With r2SCAN meta-GGA, we obtain for Ir3Te5Se in R3 a net magnetic moment of 0.00 μB per atom.